DFT results

* Mo$_{5}$Pt (Cmmm), in the V$_{5}$Pt lattice: hybrid DFT (HSE06) (remark: without LO-TO splitting) highest Γ-point phonon frequency 331 cm-1
* Nb$_{2}$Pt (I4/mcm), +1.6% biaxial strain in (001), no Poisson relaxation: DFT (r2SCAN) (remark: without LO-TO splitting) highest Γ-point phonon frequency 258 cm-1
* MnCr2SnO6 (R3): MACE-MPA-0 (machine-learned potential) (remark: without LO-TO splitting) highest Γ-point phonon frequency 634 cm-1
* PtAgCu3 (R3m): MACE-MPA-0 (machine-learned potential) (remark: without LO-TO splitting) highest Γ-point phonon frequency 231 cm-1
* MgScPdSn (F$\bar{4}$3m): PET-OMAD-S (machine-learned potential) (remark: without LO-TO splitting) highest Γ-point phonon frequency 237 cm-1
* K$_{2}$RbTlI$_{4}$ (P2/m): DFT (r2SCAN) (remark: without LO-TO splitting) highest Γ-point phonon frequency 116 cm-1
* YAuNi (Imma): hybrid DFT (HSE06) (remark: without LO-TO splitting) highest Γ-point phonon frequency 240 cm-1
* Ta$_{2}$WAl$_{3}$ (R$\bar{3}$m): SevenNet-l3i5 (machine-learned potential) (remark: without LO-TO splitting) highest Γ-point phonon frequency 609 cm-1
* HfZr$_{2}$SiO$_{8}$ (P$\bar{4}$2m): DFT (r2SCAN) (remark: without LO-TO splitting) highest Γ-point phonon frequency 825 cm-1
* PdCuZn$_{2}$ (P4/mmm): PET-OMAD-S (machine-learned potential) (remark: doubtful: it relaxed to a cell whose proportions differ from the given one's by over 8%; without LO-TO splitting) highest Γ-point phonon frequency 207 cm-1
* TiFeCoGa (F-43m): DFT (PBEsol) (remark: without LO-TO splitting) highest Γ-point phonon frequency 279 cm-1
* PbSi$_{4}$C (Imm2), uniaxial [010] strain of -1.2%: DFT (r2SCAN) (remark: doubtful: the k-mesh, or the interpolation on it, may be too coarse; without LO-TO splitting) highest Γ-point phonon frequency 621 cm-1
* TiCoAgCu (P4mm): PET-OMat-S (machine-learned potential) (remark: without LO-TO splitting) highest Γ-point phonon frequency 249 cm-1
* PNO$_{2}$F$_{6}$ (Cmmm): r2SCAN+D3(BJ) (remark: without LO-TO splitting) highest Γ-point phonon frequency 2453 cm-1
* Cd3PbTe4 (Pmm2): DFT (r2SCAN) (remark: without LO-TO splitting) highest Γ-point phonon frequency 144 cm-1
* Na$_{4}$ZnAs$_{2}$ (R$\bar{3}$m): PET-MAD-S 1.6 (machine-learned potential) (remark: without LO-TO splitting) highest Γ-point phonon frequency 338 cm-1
* A15 V$_{3}$Ga: DFT (r2SCAN) (remark: without LO-TO splitting) highest Γ-point phonon frequency 265 cm-1
* MgZn3TeSe3 (Pm), on the lattice of CdZn3TeSe3: PET-MAD-S 1.6 (machine-learned potential) (remark: without LO-TO splitting) highest Γ-point phonon frequency 297 cm-1
* PtAu (Pmma): DFT (r2SCAN) (remark: without LO-TO splitting) highest Γ-point phonon frequency 166 cm-1
* Ag2SnSb2 (R-3m): PET-OMat-S (machine-learned potential) (remark: doubtful: it relaxed to a cell whose proportions differ from the given one's by over 8%; without LO-TO splitting) highest Γ-point phonon frequency 124 cm-1
* Zr$_{6}$PdIn (Pm$\bar{3}$): HSE12 (remark: without LO-TO splitting) highest Γ-point phonon frequency 249 cm-1
* beta-MoB (Cmcm), +2.4% biaxial strain in the (100) plane: hybrid DFT (HSE06) (remark: without LO-TO splitting) highest Γ-point phonon frequency 639 cm-1
* SrCu$_{2}$O$_{2}$ (I4$_{1}$/amd), uniaxial [001] strain of +1%: DFT (PBEsol) (remark: without LO-TO splitting) highest Γ-point phonon frequency 601 cm-1
* Tl$_{2}$BiOF$_{5}$ (I4mm), in the Cs$_{2}$BiOF$_{5}$ lattice: PBE0 (remark: without LO-TO splitting) highest Γ-point phonon frequency 691 cm-1